First-principles data

r2SCAN gives La<sub>3</sub>YNi<sub>2</sub>Ti<sub>2</sub>O<sub>12</sub> (P-1, no. 2) a total magnetic moment per atom of 0.0 μ_B/atom.

vdW-DF3-opt2 gives Cs2Ta3Ru2MoTe6 (Pm) a total magnetic moment per atom of 0.0 μ_B/atom.

r2SCAN+rVV10 gives PtSiS (Pmn21) a total magnetic moment per atom of 0.0 μ_B/atom.

r2SCAN gives Ta<sub>4</sub>CoSi (P4/nbm, no. 125) (remark: the magnetic order is undecided) a total magnetic moment per atom of 0.0 μ_B/atom.

r2SCAN gives BaSrPbSi<sub>3</sub>O<sub>9</sub> (P-1, no. 2) a total magnetic moment per atom of 0.0 μ_B/atom.

HSE06 predicts that beta-Si<sub>3</sub>N<sub>4</sub> has a total magnetic moment per atom of 0.0 μ_B/atom.

r2SCAN+rVV10 gives GaAs3 (R3m) a total magnetic moment per atom of 0.0 μ_B/atom.

r2SCAN+U gives NiHfO<sub>3</sub> (R3c, no. 161) a total magnetic moment per atom of 0.0 μ_B/atom.

HSE06 predicts that LiTaSe2 (R-3m) has a total magnetic moment per atom of 0.0 μ_B/atom.

HSEsol predicts that Ga2AlAs3 (P3m1) has a total magnetic moment per atom of 0.0 μ_B/atom.

PBEsol predicts that SrPt<sub>3</sub>Si (P4mm, no. 99) has a total magnetic moment per atom of 0.0 μ_B/atom.

r2SCAN gives Cr<sub>4</sub>AlSiB<sub>4</sub> (P2/m, no. 10) a total magnetic moment per atom of 0.0 μ_B/atom.

vdW-DF3-opt2 gives Cs<sub>6</sub>Pt<sub>7</sub>Ge<sub>7</sub> (P-6, no. 174) a total magnetic moment per atom of 0.0 μ_B/atom.

r2SCAN predicts that TlPbZrTaO<sub>6</sub> (R3m, no. 160) has a total magnetic moment per atom of 0.0 μ_B/atom.

r2SCAN gives MgPdCuBi (F-43m, no. 216) a total magnetic moment per atom of 0.0 μ_B/atom.

PBE0 gives Ra<sub>6</sub>YAc(BO<sub>3</sub>)<sub>6</sub> (R-3, no. 148) a total magnetic moment per atom of 0.0 μ_B/atom.

optB86b-vdW predicts that BiZn(OH)Te<sub>2</sub>·3H<sub>2</sub>O (Cm, no. 8) has a total magnetic moment per atom of 0.0 μ_B/atom.

r2SCAN predicts that β-AgGaO<sub>2</sub> has a total magnetic moment per atom of 0.0 μ_B/atom.

r2SCAN+rVV10 gives Ba4In8Ge15 (R3) a total magnetic moment per atom of 0.0 μ_B/atom.

r2SCAN+rVV10 predicts that Ca2NiTiO5 (P21/m) has a total magnetic moment per atom of 0.0 μ_B/atom.

r2SCAN predicts that LaY<sub>2</sub>C<sub>6</sub> (C2/m, no. 12) has a total magnetic moment per atom of 0.0 μ_B/atom.

r2SCAN+rVV10 predicts that ScAsSe<sub>3</sub> (P6<sub>3</sub>/m, no. 176) has a total magnetic moment per atom of 0.0 μ_B/atom.

r2SCAN predicts that NiPtAl<sub>2</sub>Si<sub>2</sub> (P-4m2, no. 115) has a total magnetic moment per atom of 0.0 μ_B/atom.

r2SCAN+rVV10 gives BaSr<sub>2</sub>PbTe<sub>4</sub> (Pmmm, no. 47) a total magnetic moment per atom of 0.0 μ_B/atom.